Within PBEsol on HSE06 geometries, Sn$_{Si}$–Cu$_{i}$ in diamond cubic Si (charge 0, spin 1/2, about C2v symmetry, nucleus: Cu with 9 Si at 2.44 to 2.79 Å and 1 Sn at 2.77 Å, part of the defect and with the most spin) (remark: transition-metal guests' couplings missed their lab check; probably depends on the cell's size) is found to have an isotropic hyperfine coupling constant a$_{iso}$ for ⁶³Cu of 1231 MHz and a dipolar ⁶³Cu hyperfine coupling A$_{dip}$ (A∥ = A$_{iso}$ + 2A_dip) of 0.09 MHz.